First-principles data

B2GP-PLYP-D3(BJ)//ωB97X-D3(BJ) run on the gas-phase dissociative ionization e⁻ + TiF4(PH3) → TiF4 + PH3⁺ + 2 e⁻ (remark: not checked against measurements) finished: thermochemical threshold energy at 0 K = 9.95 eV
DD-RSH-CAM run on 2H-MoSe2 [P6_3/mmc], aluminum interstitial finished: distance from the Al atom to its nearest neighbour, Se (charge +3) = 2.51 Å
r2SCAN-D4//ωB97X-D3(BJ) run on gas-phase electron-impact dissociative ionization (COF)2 + e⁻ → F⁺ + OCFCO + 2e⁻, parent molecule: oxalyl fluoride finished: thermochemical threshold energy at 0 K = 22.38 eV
rev-vdW-DF2 run on pristine TiN(100), ordered monolayer of the phosphonic acid C6H7O3P (R-PO(OH)2 → RPO3* + H2, R = phenyl), coverage 4.48 molecules nm⁻², 2 per surface cell (remark: this kind of calculation missed its lab check) finished: monolayer thickness (from the uncoated surface's top atom to the molecules', not counting H) = 7.1 Å
HSE06 on r2SCAN geometries run on interstitial Ir atom in fluorinated silicate glass (SiOF) containing 7% F, lowest-energy site per supercell, averaged over supercells (remark: not checked against measurements; the glass is a bond-switching model; inside a band) finished: transition level above valence band (+3/+2) = -0.33 eV
DFT-r2SCAN run on SiO2 on Si0.75Ge0.25(110) strained to Si, Si dangling bond (backed by three Si, a centre of the Pb family) with added H near the interface, 1.0 Å into the Si0.75Ge0.25 from interface 1 (remark: one site in one model; shallow levels aren't counted; a lower structure may be missing) finished: stable charge across the gap of Si0.75Ge0.25 = 0.00 e
PBEsol ΔSCF on r2SCAN+rVV10 geometries run on fluorinated monoclinic HfO2(001), with 7.6 bridging F per nm², C atom (in C3H9Si; bonded to 3 H and Si; C-Si 1.86 Å; one of 2 alike) of reacted SiMe3Cl (split into C3H9Si (on O) and Cl (on Hf)), coverage 0.95 per nm² (remark: not checked against measurements; one of several forms of this termination; the surface is metastable, as it has a lower form; other products may be lower) finished: core-level C 1s binding-energy shift (relative to C bonded to 3 H and Si in gaseous SiMe3Cl) = -0.86 eV
r2SCAN+rVV10 run on fluorinated bixbyite Y2O3(111) with 3.1 F/nm², reaction Y* + 3 F* + 2 Al(CH3)3(g) → Y vacancy + YF(CH3)2(g) + 2 AlF(CH3)2(g) at a top Y atom (originally bonded to 3 O and 3 F), A = 1.94 nm² per surface cell (remark: this method missed its lab check on which materials etch) finished: overall reaction energy per atom removed = 9.90 eV
DFT-r2SCAN run on non-crystalline InGaZnO4 formed by cooling at 3 kelvin per picosecond, Ga atom (bonded to 4 O; 3.00 Å from the defect) at an O vacancy holding one H (charge +1; as H on metal; the missing O was bonded to 1 In, 1 Ga and 2 Zn; nearest metals Zn at 1.7 Å, Zn at 1.8 Å, Ga at 2.1 Å, In at 3.0 Å and Zn at 3.2 Å) (remark: such values missed their lab check; a learned potential made the glass; includes a lasting rearrangement of the glass) finished: quadrupole coupling C_Q of ⁷¹Ga = 15.7 MHz, field-gradient asymmetry η = 0.81
PBE0-D3(BJ)//ωB97X-D3(BJ) run on dipolar dissociation (DD) channel e⁻ + ZnCl2(NH3) → Cl⁻ + [ZnCl(NH3)]⁺ + e⁻ (gas phase) (remark: not checked against measurements) finished: thermochemical threshold energy at 0 K = 7.19 eV
r2SCAN+rVV10//rev-vdW-DF2 run on adsorbed AlH2Br on Mo(110) (remark: the same calculation in rev-vdW-DF2 missed its lab check; some starts fell apart, so it may be short-lived) finished: adsorption energy (negative if bound) = -3.49 eV, formation energy (against Al(s), HBr(g) and H2(g)) = -3.59 eV
ωB97M-V//PBE0-D3(BJ) run on gas-phase reaction [InMe2Cl]2 → 2 InMe2Cl finished: dissociation enthalpy at 298 K = 134.9 kJ/mol, Gibbs energy of reaction at 298 K and 1 bar = 86 kJ/mol, Gibbs energy of reaction at 500 K and 1 bar = 50 kJ/mol, Gibbs energy of reaction at 700 K and 1 bar = 14 kJ/mol